At the r2SCAN level, monoclinic BiGaO4 (P2/c) shows a volume of 11 Å^3/atom.